DFT results

Calculations on Hf3Al in Pm-3n with DFT-PBEsol yield a V/N of 19.9 Å^3/atom.